DFT results

W2CrMoO12 in Pmm2
functional: PBE0
remark: doubtful: it includes the strain energy of another functional's geometry
energy of mixing from WMoO6 and WCrO6 in the Amm2 structure: 23.12 meV/atom